Within DFT (PBEsol), GaSb (Fm-3m) is found to have a density of 6.880 g/cm³, a mean distance to the nearest neighbour of 2.848 Å, a lattice constant a of 5.697 Å and a shortest distance from Ga to another atom of 2.848 Å. In experiments on GaSb (zincblende, F-43m), the density is 5610 kg/m³ (298 K).
Within DFT (LDA), SnTe2 (Fd-3m) (-1.5% biaxial strain in the (001) plane) is found to have a density of 7.077 g/cm³, a mean distance to the nearest neighbour of 2.946 Å, a shortest distance from Te to its first shell of neighbours of 2.946 Å, a longest distance from Te to its first shell of neighbours of 2.972 Å and a strain normal to the (001) plane of 1.929 %.
Rh3Ge2Se2 (R-3m) was studied in DFT (r2SCAN), where its density equals 8.513 g/cm³, its mean distance to the nearest neighbour equals 2.482 Å, its lattice constant a equals 5.572 Å, its lattice constant c equals 13.32 Å and its mean distance from the Ge site to its first shell of neighbours equals 2.750 Å.
Within DFT (PBEsol), InGe (I-4m2) is found to have a density of 7.091 g/cm³, a mean distance to the nearest neighbour of 2.816 Å, a lattice constant a of 5.433 Å, a lattice constant c of 2.974 Å and a mean distance from the In site to its 6 nearest neighbours of 2.869 Å.